When an O atom (neighbours Ga at 1.85 Å (which has 4 O), Ga at 1.85 Å (4 O), In at 2.26 Å (5 O); 2.37 Å from the defect) at an O vacancy (charge +2; the missing O was bonded to 2 Ga and 1 Zn; nearest metals Ga at 2.1 Å, Ga at 2.7 Å, Zn at 2.7 Å, Ga at 3.4 Å and Zn at 3.9 Å) in a-InGaZnO$_4$ obtained at a quenching rate of 270 K ps⁻¹ is calculated with r2SCAN with half a core hole (remark: such values missed their lab check; a learned potential made the glass), the O K-edge NEXAFS onset shift referenced to the same atom without the defect is 0.20 eV and the O K-edge absorption centroid shift relative to the same atom without the defect is 0.19 eV.

When an O atom (of a hydroxyl; neighbours Zn at 1.97 Å (which has 4 O), Zn at 2.04 Å (4 O), Zn at 2.12 Å (5 O); H at 0.987 Å; 0.99 Å from the defect) at interstitial H (charge +1; as a hydroxyl; nearest metals Zn at 2.4 Å, Zn at 2.4 Å, Zn at 2.5 Å, Zn at 2.5 Å and Zn at 2.7 Å) in non-crystalline Ga-Zn oxide of metal composition Ga:Zn = 1:5 is calculated with LAK with a full core hole on r2SCAN geometries (remark: such values missed their lab check; a learned potential made the glass), the O K-edge NEXAFS onset shift referenced to the same atom without the defect is 1.87 eV and the O K-edge absorption centroid shift relative to the same atom without the defect is 0.68 eV.